First-principles data

AlGa3Sb4 (space group P-43m) by DFT (PBE) → lattice parameter a 6.219 Å, density 4.994 g cm⁻³, mean nearest-neighbor separation 2.692 Å, shortest Sb–neighbor distance in the first coordination shell 2.692 Å, longest Sb bond length in the first coordination shell 2.695 Å
Ga3AlP2As2 (space group Cm), uniaxial strain ε = +1.5% along [001] by DFT (PBE) → lattice parameter a 13.14 Å, b lattice parameter 3.961 Å, lattice parameter c 6.989 Å, density 4.151 g cm⁻³, mean nearest-neighbor separation 2.418 Å, shortest Al–neighbor distance in the first coordination shell 2.389 Å
LuNiB4 (space group Pbam) by DFT (PBE) → lattice parameter a 5.845 Å, b lattice parameter 11.34 Å, lattice parameter c 3.359 Å
NaLaZr2O6 (space group P4/mmm) by DFT (PBE) → lattice parameter a 4.108 Å, lattice parameter c 8.368 Å, density 5.179 g cm⁻³, mean nearest-neighbor separation 2.226 Å, shortest La–neighbor distance in the first coordination shell 2.741 Å, longest La bond length in the first coordination shell 2.904 Å